With DFT (r2SCAN), we obtain for sodium bifluoride (NaHF₂) (#166) a volumetric mass density of 2.22 g cm⁻³, a formation energy ΔEcp relative to the most competing phases of -31 meV atom⁻¹ and a cohesive energy (E_coh) of 3.68 eV/atom. When it is measured, the density is 2.14 g/cm³.

Calculations on CsK4CuSb2 (R-3m) (no spin) with r2SCAN+rVV10 yield a volumetric mass density of 3.41 g cm⁻³ and a cohesive energy (E_coh) of 2.27 eV/atom.

With DFT (r2SCAN), we obtain for Mg5FeGe3 (C2/m) a volumetric mass density of 3.55 g cm⁻³, a formation energy ΔEcp relative to the most competing phases of 127 meV atom⁻¹, a cohesive energy (E_coh) of 2.94 eV/atom and a DOS(EF) of 0.08 per eV per atom.

Calculations on RbLuSe₂ (#166) with DFT (r2SCAN) yield a volumetric mass density of 5.90 g cm⁻³, a formation energy ΔEcp relative to the most competing phases of -177 meV atom⁻¹ and a cohesive energy (E_coh) of 4.49 eV/atom.

Calculations on MnFe7C (I-4m2) with DFT (r2SCAN) yield a volumetric mass density of 7.47 g cm⁻³, a formation energy ΔEcp relative to the most competing phases of 110 meV atom⁻¹, a cohesive energy (E_coh) of 4.74 eV/atom and a DOS(EF) of 0.68 per eV per atom.

With DFT (r2SCAN), we obtain for HfCuSn (P63mc) a volumetric mass density of 10.88 g cm⁻³, a formation energy ΔEcp relative to the most competing phases of -27 meV atom⁻¹, a cohesive energy (E_coh) of 4.80 eV/atom and a DOS(EF) of 0.33 per eV per atom.

With DFT (r2SCAN), we obtain for Li₂Re₂CN₂ (#194) a volumetric mass density of 9.22 g cm⁻³, a formation energy ΔEcp relative to the most competing phases of 236 meV atom⁻¹, a cohesive energy (E_coh) of 5.37 eV/atom and a DOS(EF) of 0.18 per eV per atom.

Calculations on CaBeF4 (Cmcm) with DFT (PBE) yield a volumetric mass density of 2.47 g cm⁻³, a formation energy ΔEcp relative to the most competing phases of 8 meV atom⁻¹ and a cohesive energy (E_coh) of 5.29 eV/atom.

Calculations on Li2MgS2 (Cm) with DFT (r2SCAN) yield a volumetric mass density of 2.05 g cm⁻³, a formation energy ΔEcp relative to the most competing phases of 48 meV atom⁻¹ and a cohesive energy (E_coh) of 3.68 eV/atom.

Calculations on HoNbRu4Ge2 (I41/amd) (no spin) with DFT (PBE) yield a volumetric mass density of 10.77 g cm⁻³.

With DFT (r2SCAN), we obtain for potassium tetrathiovanadate (K₃VS₄) (#217) a volumetric mass density of 2.20 g cm⁻³, a formation energy ΔEcp relative to the most competing phases of 53 meV atom⁻¹ and a cohesive energy (E_coh) of 3.72 eV/atom.

Calculations on TiRuAs (P-62m) with DFT (r2SCAN) yield a volumetric mass density of 8.31 g cm⁻³, a cohesive energy (E_coh) of 5.39 eV/atom and a DOS(EF) of 0.95 per eV per atom.

Calculations on Zn₂NCl (#33) with DFT (r2SCAN) yield a volumetric mass density of 4.43 g cm⁻³, a formation energy ΔEcp relative to the most competing phases of -109 meV atom⁻¹ and a cohesive energy (E_coh) of 2.90 eV/atom.

With r2SCAN+D4, we obtain for Cl₂·H₂O (#82) a volumetric mass density of 1.72 g cm⁻³ and a formation energy ΔEcp relative to the most competing phases of 41 meV atom⁻¹.

Calculations on MnTa₃S₆ (#182) with r2SCAN+rVV10 yield a volumetric mass density of 7.29 g cm⁻³, a formation energy ΔEcp relative to the most competing phases of -34 meV atom⁻¹, a cohesive energy (E_coh) of 5.99 eV/atom and a DOS(EF) of 0.27 per eV per atom.

Calculations on NiTe₆O₁₃ (#148) with r2SCAN+U yield a volumetric mass density of 6.01 g cm⁻³ and a formation energy ΔEcp relative to the most competing phases of 7 meV atom⁻¹.

With DFT (r2SCAN), we obtain for Au₃BO₃ (#167) a volumetric mass density of 10.63 g cm⁻³, a formation energy ΔEcp relative to the most competing phases of 122 meV atom⁻¹ and a cohesive energy (E_coh) of 4.41 eV/atom.

With r2SCAN+U, we obtain for Al₃VO₆ (#155) a volumetric mass density of 4.24 g cm⁻³.

With r2SCAN+U, we obtain for K₂NaMoF₆ (#225) a volumetric mass density of 3.36 g cm⁻³. When it is measured, the density is 3.2 g/cm³ (elpasolite, powder).

Calculations on NaLuW2O8 (I-4) with DFT (r2SCAN) yield a volumetric mass density of 7.79 g cm⁻³, a formation energy ΔEcp relative to the most competing phases of 7 meV atom⁻¹ and a cohesive energy (E_coh) of 6.37 eV/atom.

Calculations on LiBe₂BO₄ (#31) with DFT (r2SCAN) yield a volumetric mass density of 2.96 g cm⁻³, a formation energy ΔEcp relative to the most competing phases of 7 meV atom⁻¹ and a cohesive energy (E_coh) of 6.10 eV/atom.

Calculations on Cd₃Zn (#166) with DFT (r2SCAN) yield a volumetric mass density of 8.19 g cm⁻³, a formation energy ΔEcp relative to the most competing phases of 80 meV atom⁻¹, a cohesive energy (E_coh) of 1.09 eV/atom and a DOS(EF) of 0.35 per eV per atom.

Calculations on Ca₂Ni₃O₈ (#12) with r2SCAN+U yield a volumetric mass density of 4.44 g cm⁻³.

With DFT (PBE), we obtain for Mn₃IrPd₂ (#123) a volumetric mass density of 11.11 g cm⁻³, a formation energy ΔEcp relative to the most competing phases of 9 meV atom⁻¹, a cohesive energy (E_coh) of 4.70 eV/atom and a DOS(EF) of 0.24 per eV per atom.